Simulation summary

[PBEsol] Bi segregated at the Σ5 (310)[001] symmetric tilt grain boundary in bcc Mo, solute coverage of one atom per 0.78 nm² (remark: only its sign in r2SCAN was checked against measurements): free-surface minus interface segregation energy per solute atom (Rice-Wang, negative = embrittling), with the most stable site on either fracture surface = -3.25 eV
[RPBE] Cu (fcc) sigma-9 (114)[1-10] symmetric tilt boundary containing Si, solute coverage of one atom per 1.08 nm² (remark: only its sign in r2SCAN was checked against measurements): free-surface minus interface segregation energy per solute atom (Rice-Wang, negative = embrittling), with the most stable site on either fracture surface = -0.10 eV